SnGe2Si2 (space group R3m) (at 4 GPa) was studied in GFN1-xTB (tight binding), where its cell volume per atom equals 24 Å^3/atom.